Computed values

| crystal | space group | case | method | result |
|---|---|---|---|---|
| Cd3Hg2Te5 | R3m, No. 160 | under biaxial strain of +2% in the (11-20) plane | BLYP+D3(BJ) | cell volume per atom 35.7 Å³ per atom |
| VSnPtSe6 | Cm | no spin | DFT (LDA) | average DOS within approximately ±0.4 eV of the Fermi level 0.608 states/eV per atom |